Simulation summary

Formula & Space group & System & Method & Remark & Result \\
\hline
amorphous form of Ga2O3 & - & Ga atom (bonded to 4 O; 2.58 Å from the defect) at interstitial H (charge -1; as a hydroxyl; nearest metals Ga at 2.3 Å, Ga at 2.5 Å, Ga at 2.6 Å, Ga at 2.9 Å and Ga at 3.2 Å) & DFT (r2SCAN) & such values missed their lab check; a learned potential made the glass; metals trap two of the electrons, and in HSE06 such forms are almost never as stable as charge +1; includes a lasting rearrangement of the glass & C_Q (e²qQ/h) of ⁷¹Ga 24.8 MHz; asymmetry ηQ of the quadrupole coupling tensor 0.70 \\
amorphous form of In2O3 & - & O atom (bonded to 3 In at 2.09 to 2.15 Å) (the higher in coupling of 2 such), quenched sample no. 2, free of defects & HSE06 on r2SCAN geometries & such values missed their lab check; a learned potential made the glass & ¹⁷O quadrupole coupling constant (C_Q) 4.86 MHz \\
gas-phase silyl group transfer between TiF4 and SiH2Cl2 producing Ti(SiHCl2)F3 and HF & - & - & transition-state theory with Eckart tunneling on PW6B95-D3(BJ)//ωB97X-D3(BJ) & not checked against measurements & log₁₀[k∞(100 °C)/(cm³ molec⁻¹ s⁻¹)] -43.3; log₁₀[k∞(200 °C)/(cm³ molec⁻¹ s⁻¹)] -37.0; log₁₀[k∞(300 °C)/(cm³ molec⁻¹ s⁻¹)] -32.9; log₁₀[k∞(400 °C)/(cm³ molec⁻¹ s⁻¹)] -30.0 \\
chlorinated m-HfO2(-111), Cl areal density 9.2 × 10¹⁴ cm⁻² & - & reaction Hf(C2H5)* + Cl* + C2H6(g) → Hf(C2H5)2* + HCl(g) at a top Hf atom (originally bonded to 4 O and 3 Cl), 1.31 nm² surface cell & RPBE//r2SCAN+rVV10 & not checked against measurements; includes the strain of a crowded layer; may include a rearrangement of the surface & reaction energy of the ligand's uptake 2.11 eV \\
amorphous Al2O3 with 7.2 OH/nm² & - & Mo(CO)6 adsorbed on a full inhibitor layer of (dimethylamino)trimethylsilane (bound by SiMe3(NMe2) + H* → SiC3H9* + C2H7N; 2.7 per nm²), less one molecule per cell,, 1.11 nm² supercell & transition-state theory on rev-vdW-DF2//r2SCAN+rVV10 & not checked against measurements; one patch of a glass that a learned potential made; the slab has a lower form; with estimated vibrations & activation energy for molecular desorption from the Arrhenius equation at 250 °C 0.38 eV; lg(k_des/s⁻¹), molecular desorption, T = 150 °C 11.8; lg(k_des/s⁻¹), molecular desorption, T = 250 °C 12.7 \\
aqueous half-reaction [Ir(NH3)(H2O)5]⁴⁺ + e⁻ ⇌ [Ir(NH3)(H2O)5]³⁺ & - & - & PBE0-D3(BJ)/SMD//B3LYP-D4 with no outer waters and a literature proton hydration energy & the same calculation in ωB97M-V/SMD missed its lab check; the method's mean absolute error on like measurements is 0.38 V & E°_red (vs. SHE) 2.94 V \\
aqueous [Fe(S2O3)(H2O)5]⁺ & - & octahedral, sextet, ligand bound by 1 S; ligand, in any protonation state: thiosulfate & B3LYP-D4/C-PCM with 12 explicit outer waters & - & mean iron–ligand sulfur bond length 2.378 Å; mean Fe–O(H2O) bond length 2.080 Å; number of H-bonds donated to outer-shell waters 7; no. of H-bonds accepted from outer H₂O 4 \\
amorphous In-Zn oxide (In:Zn = 1:2) & - & O atom (bonded to 1 In and 3 Zn; 3.15 Å from the defect) at an O vacancy holding one H (charge -1; as H on metal; the missing O was bonded to 1 In and 3 Zn; nearest metals In at 1.9 Å, Zn at 1.9 Å, Zn at 2.3 Å, Zn at 2.4 Å and Zn at 3.6 Å) & HSE06 on r2SCAN geometries & such values missed their lab check; a learned potential made the glass; it may ionize in a larger cell; metals trap two of the electrons, and in HSE06 such forms are almost never as stable as charge +1; the sign means little, as η is near 1 & ¹⁷O quadrupole coupling constant (C_Q) -1.66 MHz \\
a 6-atom Mn cluster on α-cristobalite SiO2(101) with 4.9 single silanols per nm² & - & unreacted with the surface & HSE06+D3(BJ)//r2SCAN+rVV10 & the same calculation in r2SCAN+rVV10 missed its lab check; may include a change of the surface itself; a much lower form may have been missed; rests on an intact structure that is metastable against reacting with the surface; the program warned about an electronic state; the flat form may be barely stable, or a saddle; its magnetic state differs between methods; the flat form isn't level & energy of the heaped or upright form less the flat-lying form -1.78 eV \\
CoCp(CO)2 adsorbed on hydroxylated bixbyite Y2O3(111), with 3.1 bridging OH per nm² & - & coverage 0.52 × 10¹⁴ cm⁻², molecular state & r2SCAN+rVV10 & a bond of the surface opens & maximum change in C–C bond length upon adsorption -0.023 Å \\
the aqueous cleavage of the B-O bond of B(OH)2-OSi(OH)3 (a cluster model of borosilicate glass) by water (helped by ethylenediamine) & - & 3 further explicit waters, etchant at 1 mol/L, associative path & r2SCAN-D4/SMD//B3LYP-D4 & this method missed its lab check & activation free energy at 25 °C (largest rise from the reactants or any earlier minimum) 41.9 kJ/mol; lg(k/s⁻¹) per bond from Eyring theory at 25 °C and c(etchant) = 1 mol/L 5.4 \\
zinc-blende SiGe & F-43m & C on Si's site next to interstitial H, an ordered alloy, charge 0, spin 1/2, about C3v symmetry, nucleus: C with 1 H at 1.11 Å and 3 Ge at 2.05 Å, part of the defect, 3.27 Å from the atom with the most spin & hybrid DFT (HSE06) & - & isotropic ¹³C hyperfine coupling constant 99.8 MHz; dipolar part of the ¹³C hyperfine interaction, (A∥ − A_iso)/2 6.29 MHz; Voronoi atomic spin population ρ 0.061 electrons; spin-up minus spin-down s occupation in the atom's PAW sphere 0.014 electrons; PAW-sphere p spin population of the atom 0.036 electrons \\